First-principles data

Compound	System	Method	Remark	max. atomic displacement (sheet) [Å]	Total magnetic moment μ<sub>tot</sub> (spin contribution) [μB]
one H2 molecule on free-standing graphene with a divacancy rebuilt as three pentagons and three heptagons	at the physisorption minimum	r2SCAN+rVV10	the molecule can also react with the sheet	0.00	0.00